DFT results

Formula & Space group & System & Method & Remark & Result \\
\hline
BaSrV2O6 & P4/mmm & double counting: following, bands: r2scan, kelvin: 600 & r2SCAN+DMFT at 600 K, paramagnetic, with an assumed rate for phonons & with mostly assumed scattering & DMFT resistivity at 600 K 78 μΩ·cm \\
CuNi6O12 & C2/m & double counting: following, bands: r2scan, kelvin: 600 & r2SCAN+DMFT at 600 K, paramagnetic, with an assumed rate for phonons & - & DMFT resistivity at 600 K 337 μΩ·cm \\
V2Mn3Fe4Si3 & P-3m1 & double counting: fixed, bands: r2scan, kelvin: 600 & r2SCAN+DMFT at 600 K with a fixed double counting, paramagnetic, with an assumed rate for phonons & - & DMFT resistivity at 600 K 578 μΩ·cm; paramagnetic DMFT Seebeck coefficient at 600 K -32 μV K⁻¹ \\
TmFe6Al6 & Immm & - & r2SCAN+DMFT at 600 K with a fixed double counting, paramagnetic, with an assumed rate for phonons & - & DMFT resistivity at 600 K 133 μΩ·cm \\
ErFeC & P42/mmc & - & r2SCAN+DMFT at 600 K with a fixed double counting, paramagnetic, with an assumed rate for phonons & - & DMFT resistivity at 600 K 108 μΩ·cm \\
MnPd2 & Pnma & - & r2SCAN+DMFT at 600 K with a fixed double counting, paramagnetic, with an assumed rate for phonons & - & DMFT resistivity at 600 K 83 μΩ·cm; paramagnetic DMFT Seebeck coefficient at 600 K 31 μV K⁻¹ \\
Sr3TiV2O9 & P-3m1 & double counting: following, bands: r2scan, kelvin: 600 & r2SCAN+DMFT at 600 K, paramagnetic, with an assumed rate for phonons & with mostly assumed scattering & DMFT resistivity at 600 K 171 μΩ·cm \\
Fe2ZnAl3 & C2 & double counting: fixed, bands: r2scan, kelvin: 600 & r2SCAN+DMFT at 600 K with a fixed double counting, paramagnetic, with an assumed rate for phonons & - & DMFT resistivity at 600 K 125 μΩ·cm; Seebeck coefficient S at T = 600 K from dynamical mean-field theory -14 μV K⁻¹ \\